Simulation summary

Within RPBE//rev-vdW-DF2, the reaction Rh(acac)(cod)* → Rh(acac)* + cod* on Rh(111) precovered with 0.6 acac per nm² (1.57 nm² cell, acac: acetylacetonate, cod: 1,5-cyclooctadiene) (remark: the clean surface's value is doubtful; DFT didn't follow the whole path) is found to have a ΔE$_a$,app (covered − clean), with gas-phase reference states of -0.06 eV.
the reaction chd* → cyclo[CH2CHCHCHCHCH]* + H* on Ir(111) precovered with 1.9 (Cp) per nm² (1.61 nm² cell, chd: 1,3-cyclohexadiene) was studied in rev-vdW-DF2 (remark: this method missed its lab check on clean surfaces' barriers; the layer has a lower arrangement that the search missed; the clean surface's cell may differ in width), where its ΔE$_a$,app (covered − clean), with gas-phase reference states equals 0.54 eV.
the reaction Ru(Me-amd)2(CO)2* → Ru(Me-amd)(CO)2* + Me-amd* on Ru(0001) precovered with 15.7 Zn per nm² (1.59 nm² cell, Me-amd: N,N'-dimethylacetamidinate) was studied in r2SCAN+rVV10//rev-vdW-DF2 (remark: the same calculation in rev-vdW-DF2 missed its lab check on clean surfaces' barriers; the clean surface was searched harder than the layer; DFT didn't follow the whole path; it binds differently on the clean surface), where its ΔE$_a$,app (covered − clean), with gas-phase reference states equals 4.69 eV.
the reaction SiH3CH3* → CH3* + SiH3* on Si-terminated TaSi2(10-12) precovered with 7.9 CH3 per nm² (1.53 nm² surface supercell) was studied in optB88-vdW//rev-vdW-DF2 (remark: the same calculation in rev-vdW-DF2 missed its lab check on clean surfaces' barriers; the layer has a lower arrangement that the search missed; the barrier may be too high, as the path starts above the reactants' lowest state; the surface itself rearranges; counts from the reactant's rearranged layer; the top may be too high, as its layer is in a higher form than the reactant's; the clean surface's value is doubtful; further bonds break past the saddle), where its ΔE$_a$,app (covered − clean), with gas-phase reference states equals 1.52 eV.
Within r2SCAN+rVV10//rev-vdW-DF2, MoO$_2$Cl$_2$* dissociation into MoOCl$_2$* and O* on Si-terminated Mo$_3$Si(110) with 5.9 preadsorbed I atoms per nm² (1.35 nm² surface supercell) (remark: the same calculation in rev-vdW-DF2 missed its lab check on clean surfaces' barriers; the barrier may be far too high, as the path may not begin at the reactant's lowest pose; the saddle has no imaginary mode on a rigid slab; the layer rearranges into a higher form than its reference, and a lower one may exist; it binds differently on the clean surface) is found to have a ΔE$_a$,app (covered − clean), with gas-phase reference states of 2.25 eV.
Within optB88-vdW//rev-vdW-DF2, the formation of Ni(CH$_2$CHCH$_2$)(CH$_2$CHCH)* and H* from Ni(CH$_2$CHCH$_2$)$_2$* on the Ni/Si-terminated NiSi(111) slab with CH$_2$CHCH$_2$ preadsorbed at a surface density of 1.7 nm⁻² (1.16 nm² surface supercell) (remark: the same calculation in rev-vdW-DF2 missed its lab check on clean surfaces' barriers; the layer rearranges into a higher form than its reference, and a lower one may exist; it binds differently on the clean surface) is found to have a ΔE$_a$,app (covered − clean), with gas-phase reference states of 0.67 eV.
CH$_3$OH* decomposition to CH$_2$OH* + H* over Mo(110) in the presence of coadsorbed ethylcyclopentadienyl (EtCp) at 2.3 nm⁻² (1.75 nm² surface supercell) was studied in RPBE//rev-vdW-DF2 (remark: it binds differently on the clean surface; the clean surface's cell may differ in width), where its ΔE$_a$,app (covered − clean), with gas-phase reference states equals 0.63 eV.
Within r2SCAN+rVV10//rev-vdW-DF2, the reaction Ti(N(CH3)2)2Cl2* → Ti(CH3NCH2)(N(CH3)2)Cl2* + H* on Al-terminated Al3Ti(110) precovered with 17.1 Al per nm² (1.4 nm² surface supercell) (remark: the same calculation in rev-vdW-DF2 missed its lab check on clean surfaces' barriers; it binds differently on the clean surface) is found to have a ΔE$_a$,app (covered − clean), with gas-phase reference states of 1.01 eV.